Calculated properties

## In3GaAl2N6 (space group Pm), Pm order with 50% unlike pairs
hybrid DFT (HSE06) results
theoretical VBM–CBM gap: 1.89 eV

## monoclinic Pt₂SnSTe₄Se (space group Cm, no. 8), sheared by +1.5% between the [001] and [010] axes
HSE06+D3(BJ) results
theoretical VBM–CBM gap: 0.00 eV

## monoclinic ZnPbSeTe (space group Cc, no. 9)
DFT (LDA) results
theoretical VBM–CBM gap: 0.74 eV

## tetragonal AlW₄Ti₅ (space group P4/mmm, no. 123)
HSE12 results
theoretical VBM–CBM gap: 0.00 eV

## Au4In3Sn3 (space group P3m1)
BEEF-vdW results
theoretical VBM–CBM gap: 0.00 eV

## rhombohedral TiIn₂KCl₆ (space group R3, no. 146), under uniaxial strain of -1% in the [1-100] direction
PBEsol+DMFT results
theoretical VBM–CBM gap: 0.64 eV

## hexagonal OsO₂F₄ (space group P6₁, no. 169), biaxially strained by +1.5% in the (0001) plane, cell otherwise fixed
HSE06+D3(BJ) results
theoretical VBM–CBM gap: 3.87 eV

## orthorhombic WVTa₄ (space group Pmmm, no. 47)
hybrid DFT (HSE06) results
theoretical VBM–CBM gap: 0.00 eV